Simulation summary

| crystal | space group | method | result |
|---|---|---|---|
| Ba2GaSe3 | Pma2 | r²SCAN | net spin moment 0.00 μ_B/atom |
| orthorhombic BiNaO₂ | Fdd2, #43 | HSE06 | calculated bandgap energy 2.29 eV |